Simulation summary

Compound  Case  Theory  Remark  Result
bare CoO(100) surface  reaction Co(acac)* + Hacac(g) → Co(acac)2* + H* (on O) at a top Co atom (originally bonded to 5 O), surface area of 1.42 nm² per cell  HSE06-D3(BJ)//r²SCAN+rVV10  not checked against measurements  reaction energy of the ligand uptake step -1.35 eV
GeH(OH)2-GeH3 + HF reaction in water (Ge-Ge cleavage, Ge cluster model)  3 additional explicit H₂O, etchant at 1 mol L⁻¹, associative reaction path  r²SCAN-D4/SMD//B3LYP-D4  this method missed its lab check  Gibbs energy change ΔG for forming the prereaction complex from the separated reactants at 25 °C 15.0 kJ mol⁻¹; Gibbs free energy of the first intermediate (adduct) relative to the separated reactants at 25 °C 50.4 kJ mol⁻¹; relative Gibbs energy of TS2 (Ge-Ge cleavage, 25 °C, separated reactants = 0) 133.4 kJ mol⁻¹; Gibbs free energy change at 25 °C from the separated reactants to the second intermediate, with the bond broken and a new group bonded to the central atom 123.5 kJ mol⁻¹; Gibbs free energy of the product complex relative to the separated reactants at 25 °C 1.1 kJ mol⁻¹